First-principles data

Compound	Space group	Functional	Volume [Å³/atom]
CSiO4	C2	MACE-MPA-0+D3(BJ) (machine-learned potential)	10.8
Fe₂PtPd₃Ni₂	Pmm2	SevenNet-l3i5 (machine-learned potential)	13.6